Task: estimate the r²SCAN result for a Mo3Ni20B6(311) slab in Fm-3m (spin polarization neglected).
Answer: surface energy 2.71 J/m2

Q: What does r²SCAN give for a Cu2W4O13(10-1) slab in P-1?
A: The surface energy is 0.44 J/m2.